Computed values

C14 Laves phase ScTc₂; phonons alone in r2SCAN, at 300 K; electronic mean free path ℓ at room temperature 1.6 nm
Ni2In-type CaF₂ in P6₃/mmc; r²SCAN; calculated density 3.60 g/cm3; energy relative to the most stable decomposition products 191 meV per atom; E_coh 5.33 eV/atom; vs lab value: CaF2 (Fm-3m): density 3.18 g/cm³ (natural), cohesive energy 370.6 kcal/mol
Rb2MnZr3O2F12 in Imm2, (001) surface; r2SCAN+U+rVV10; surface energy γ 0.5 J/m²
Rb2Na2Sn2Sb2BrCl in R3m, temperature: 600, bands: hse06, carriers: electrons, doping: 19; strained cells' levels (r2SCAN, without spin-orbit coupling); electron deformation potential 3.5 eV
DyTa₃S₆ in P6₃22; r²SCAN; calculated density 7.46 g/cm3; energy relative to the most stable decomposition products -64 meV per atom
LuCuZnAs₂ in P3m1; r²SCAN; calculated density 8.00 g/cm3; energy relative to the most stable decomposition products 25 meV per atom; E_coh 3.83 eV/atom
Li₂In₃Ge₃(100) surface in I4̄m2; GGA-PBEsol; electron work function 4.3 eV
CaCu₂O₄ in I4₁/a; r2SCAN+U; incompressibility 131 GPa
AgMgBeAlTe₄ in I4̄; r2SCAN+rVV10; heat of formation -0.6 eV/atom
TaBi₇H₂ in C2/m; GGA-PBEsol; incompressibility 38 GPa
Ti₂NbRe in Fm3̄m; r²SCAN; total magnetic moment per atom 0.0 Bohr magnetons per atom
HgAl₂SiAs₄ in I4̄2m; HSE; total magnetic moment per atom 0.0 Bohr magnetons per atom
CsK₂Fe₈Te₈ in Immm; r²SCAN; EFM − E_min (minimum over collinear and non-collinear orders) 111 meV per magnetic atom
MnPdO4 in Fdd2; r2SCAN+U; highest magnetic moment on any atom 2.55 μB; spontaneous magnetization 0.00 T; energy advantage of parallel spin alignment over the best alternative arrangement -9.3 meV per magnetic atom
Ba5Sr2La6Mg16Au18Te13 in P4/mmm; r²SCAN; calculated density 7.60 g/cm3; energy relative to the most stable decomposition products 45 meV per atom; E_coh 3.76 eV/atom; N(EF) 0.30 per eV per atom
TaNS in R-3m; MPB, on r2SCAN with the gap of HSE06; minimum center-to-center spacing of two waveguides at a wavelength of 1550 nm 1094 nm
Mg₂HgZn₂Se₅ in I4̄m2; r²SCAN; ε∞ (r2SCAN) 6.04
Na3Se4 in P1; r2SCAN+rVV10; calculated density 3.61 g/cm3; energy relative to the most stable decomposition products 29 meV per atom; E_coh 2.86 eV/atom
Tl₂InGaTe₄ in P4/nbm, temperature: 600, bands: hse06, carriers: electrons, doping: 19; strained cells' stresses (r2SCAN+rVV10); longitudinal modulus used as AMSET input 49 GPa
Rb₂GaAlSn₄ in Cc; r²SCAN; total magnetic moment per atom 0.0 Bohr magnetons per atom
LiBa₂InTe₃ in P3̄m1; r2SCAN+rVV10; incompressibility 30 GPa
In₇Se₂S₇ in P3̄m1; r2SCAN+rVV10; calculated energy gap 0.3 eV
Li₆LaSb₃ in R3̄m; HSE; total magnetic moment per atom 0.0 Bohr magnetons per atom
LaSn₆Ru₃IrTe₆ in R3; r²SCAN; calculated density 8.37 g/cm3; energy relative to the most stable decomposition products 158 meV per atom; E_coh 4.10 eV/atom